First-principles data

crystal  system  method  remark  core-level Zr 3d5/2 binding energy (from the vacuum level of the adsorbate-free surface, calibrated to one measured line) [eV]
bare monoclinic ZrO2(-111)  surface Zr atom (bonded to 6 O and H, and to N of the adsorbate; 1.3 Å below the adsorbate-free surface's top heavy atom) beside the adsorbed product of the step SiMe3(NMe2) → SiMe3* + NMe2*, coverage 0.75 per nm²  HSE06 ΔSCF on r²SCAN+rVV10 geometries  its lab check passed, but had no case like this; its calibration, in a metal, may not carry over; the product may have lower forms; less sure for a transition metal in a compound  186.59